First-principles data

compound & system & functional & remark & ⁷¹Ga QCC (C_Q) [MHz] & asymmetry parameter η of the electric field gradient tensor \\
\hline
InGaZnO4 in a low-density amorphous state at 4.75 g/cm³ & Ga atom (bonded to 4 O; 2.43 Å from the defect) at interstitial H (charge -1; as a hydroxyl; nearest metals Ga at 2.4 Å, Zn at 2.6 Å, In at 2.6 Å, Ga at 3.0 Å and Ga at 3.1 Å) & r2SCAN meta-GGA & such values missed their lab check; a learned potential made the glass; metals trap two of the electrons, and in HSE06 such forms are almost never as stable as charge +1; includes a lasting rearrangement of the glass & 27.3 & 0.46 \\